DFT results

Heusler MgNi₂In [Fm3̄m] was studied in RPBE, where its lattice constant a equals 6.261 Å. As measured, it has a = 6.167 Å (Cu2MnAl type).
Within r²SCAN+rVV10, polar orthorhombic (Pca21) HfO₂ ((001)-oriented film, -1% biaxial strain) (remark: not checked against measurements) is found to have an a of 5.179 Å, a unit-cell parameter b of 4.968 Å and a c-axis lattice constant of 5.075 Å.